{"formula": "FeCo2B", "sg": "Pnma", "xc": "r2SCAN", "E_form [eV/atom]": -0.18}
{"formula": "Hf4SiN2", "sg": "Cmcm", "xc": "r2SCAN", "E_form [eV/atom]": -1.35}
{"formula": "V", "sg": "Pm-3n", "case": "spin-paired calculation", "xc": "r2SCAN+rVV10", "E_form [eV/atom]": 0.04}
{"formula": "CsCl-type LaTl", "xc": "r2SCAN+rVV10", "E_form [eV/atom]": -0.55}
{"formula": "AuSi", "sg": "Pnma", "xc": "r2SCAN", "E_form [eV/atom]": 0.12}
{"formula": "RaTi2O5", "sg": "Pnma", "xc": "HSEsol", "E_form [eV/atom]": -3.28}
{"formula": "Ti4GeN2", "sg": "Cmcm", "xc": "r2SCAN", "E_form [eV/atom]": -1.41}
{"formula": "Sr3WN4", "sg": "P-421c", "xc": "r2SCAN+rVV10", "E_form [eV/atom]": -1.09}
{"formula": "Bi15GaV16O64", "sg": "I-4m2", "xc": "r2SCAN", "E_form [eV/atom]": -2.11}
{"formula": "Sc7Cu2Te2", "sg": "Imm2", "xc": "r2SCAN", "E_form [eV/atom]": -0.59}
{"formula": "Pb7ZnGa16Te16Se16", "sg": "P1", "xc": "PBEsol", "E_form [eV/atom]": -0.41}
{"formula": "TlIn7Sb24S48", "sg": "Cm", "xc": "HSE06+D3", "E_form [eV/atom]": -0.28}
{"formula": "Ce11O20", "sg": "P-1", "xc": "r2SCAN", "E_form [eV/atom]": -3.75}
{"formula": "Mn4FeGe", "sg": "C2/m", "xc": "r2SCAN", "E_form [eV/atom]": -0.08}
{"formula": "KZnBi", "sg": "P-6m2", "xc": "r2SCAN+rVV10", "E_form [eV/atom]": -0.35}
{"formula": "SrAu6", "sg": "I4/mmm", "xc": "r2SCAN", "E_form [eV/atom]": -0.39}